Simulation summary

With r²SCAN+rVV10 with HSE06 band edges, we obtain for Ni on In's site in In3AlAs4 (P-43m) (an ordered alloy) (remark: this method missed its lab check on levels) a zero-phonon line (ZPL) for electron capture at q = 0 of 0.57 eV, a Franck–Condon shift for electron capture at charge 0 of 0.19 eV, a mean phonon energy E_ph for capture of an electron by the 0 charge state of 20 meV, a Huang–Rhys factor S (lower bound, electron capture, q = 0) of 9.4, a classical barrier height E_b for radiationless electron capture at defect charge 0 of 0.19 eV and an emission linewidth at room temperature for electron capture by the 0 charge state of 0.24 eV.
With scalar-relativistic r²SCAN, we obtain for an isolated pair of neutral He and S atoms (lowest electronic state found, spin-unrestricted) a net unpaired electron count at an internuclear distance of 1.2 Å of 0.00, a net unpaired electron count at an internuclear distance of 1.3 Å of 0.00, a net unpaired electron count at an internuclear distance of 1.4 Å of 0.00, a net unpaired electron count at an internuclear distance of 1.5 Å of 0.00, a net unpaired electron count at an internuclear distance of 1.6 Å of 0.00 and a net unpaired electron count at an internuclear distance of 1.8 Å of 2.
With scalar-relativistic CCSD(T), we obtain for an isolated pair of neutral Sn and Ta atoms (lowest electronic state found, relative to the separate atoms) (remark: not checked against measurements) an interatomic potential at 1 Å of 277.8 eV.
With r²SCAN+rVV10, we obtain for the etch step (*Ge)2(*GeCl)GeCl + H2O(g) + H2O(g) → (*Ge)2(*GeCl)Ge(OH) + HCl(g) + H2O(g) (H2O replacing Cl, with a second H2O as the proton's relay) on Ge(100)-(2×1):Cl with one Cl per dimer atom (cell area 1.28 nm²) (remark: its k-points omit Γ, so the gap may be too wide) a slab valence band maximum (VBM) including surface states, relative to vacuum, before reaction of -6.41 eV, a lowest unoccupied orbital energy of the initial slab on the absolute vacuum scale of -5.10 eV, a vacuum-referenced energy of the slab's highest occupied state after reaction and desorption of any volatile product of -6.32 eV and a slab LUMO energy vs. vacuum after reaction, with any gas-phase product removed of -4.99 eV.
With DD-r²SCAN, we obtain for Ba at the Hf position (Ba_Hf) in baddeleyite-type HfO2 (total spin moment of 1 μB in the +1 charge state and 0 μB in the 0 charge state) (remark: the host also self-traps holes; such values missed their lab check) a vertical photoionisation energy for hole release from charge state +1 of 2.64 eV.
Calculations on C on O's site in β-Ga2O3 (C2/m) (on the O site with 3 Ga neighbours at a mean 1.87 Å, net spin 1 μB at charge +5 and 0 μB at charge +4) with DFT-HSE06 (remark: it has rearranged away from the named sites; the same atoms are lower as another defect; an unsure charge correction; such energies were too low in their lab check) yield a vertical emission energy for radiative capture of an electron by the defect in charge state +5 of 1.40 eV.
Calculations on Cl migration by the interstitial mechanism in Ni3Al (Pm-3m) (under 1 bar each of HCl and H2, as if the solution stayed dilute and no compound formed) with PBEsol + harmonic transition-state theory on rescaled r²SCAN geometries and vibrations (remark: not checked against measurements; run without spin, though r2SCAN would give the crystal moments; the small cell strains the interstitial, raising its energy; the small cell strains the saddle, raising its energy) yield a base-10 logarithm of the permeability in atoms per meter per second at 100 °C of -62.0, a base-10 logarithm of the permeability in atoms per meter per second at 400 °C of -26.7 and a base-10 logarithm of the permeability in atoms per meter per second at 800 °C of -10.3.
Calculations on the reaction Si3H8 → SiH(SiH3)2* + H* (opening one of the surface's Si-O bonds) on dried amorphous SiO2, with strained, exposed Si and 1.4 free OH per nm² (1.45 nm² cell) with rev-vdW-DF2//r²SCAN+rVV10 (remark: not checked against measurements; one patch of a glass that a learned potential made; the slab has a lower form) yield a reaction energy with the products still adsorbed, referenced to the separated reactants of -1.60 eV.
Calculations on TiSi2 (Fddd) (C54 structure, axes b < a < c, in tension along [001], other stresses relaxed) with DFT-PBEsol yield a true stress at 1% elongation of 4.01 GPa, a true stress at 2.5% elongation of 9.35 GPa, a true stress at 5% elongation of 16.3 GPa and a true stress at 7.5% elongation of 21.9 GPa.
Calculations on a lone N ad-atom on Ir(111) with r²SCAN+rVV10 yield an adatom–Ir bond length (shortest) at the lowest-barrier diffusion transition state of 1.86 Å, an elevation above the unadsorbed surface's outermost atom at the activated state of the easiest hop of 1.35 Å, a Bader charge at the saddle point of the lowest-barrier hop of -0.69 e and an unsigned Hirshfeld spin moment of the adatom in the transition state for the easiest hop of 0.00 μ_B.
With r²SCAN on an unrelaxed geometry taken from a crystal, we obtain for gaseous Ir(C5H6ClO2)3 (C5H6ClO2 has SMILES CC(=O)C(Cl)=C(C)[O-]) (from the crystal with space group C2/c, 2 formula units per primitive cell, hypothetical packing copied from the Fe analogue) an energy of the S = 1 state relative to the S = 0 state of 219 kJ/mol.
With r²SCAN-D4//ωB97X-D3(BJ), we obtain for H + SiH(CH3)3 → H2 + Si(CH3)3 (abstraction, gas phase) a reaction enthalpy ΔH_r (298 K) of -51.7 kJ mol⁻¹.
With r²SCAN ΔSCF on r²SCAN+rVV10 geometries, we obtain for an I atom (bonded to Si, and to In of the surface) of intact adsorbed SiH2I2 on clean a-InGaZnO4 slab (adsorbed at an areal density of 0.86/nm²) (remark: its lab check passed, but had no case like this; one small patch, and a learned potential made the glass; at best metastable, as a reacted form is lower) an I 3d5/2 core-electron binding energy (CEBE) from the adsorbate-free substrate's vacuum level on a scale anchored to one measured line of 626.27 eV.
Calculations on pseudomorphic Ir on TiN(111), with a full layer of O in the places of the next N with r²SCAN+rVV10 yield an in-plane biaxial strain relative to the film's own bulk fcc (111) (positive = tensile) of 10.2 %.
Calculations on gaseous IrI(CO)⁻ (doublet, anion of: carbonyliodoiridium) with ωB97X-D3(BJ) yield a ZPE correction of 0.244 eV, a lowest harmonic vibrational frequency of 61 cm⁻¹ and an ω_max (harmonic) of 2001 cm⁻¹.
With r²SCAN-D4//ωB97X-D3(BJ), we obtain for the gas-phase dissociation SnCl2(NCMe) → SnCl2 + MeCN (NCMe: acetonitrile) (remark: not checked against measurements) a bond dissociation energy at 0 K of 0.63 eV.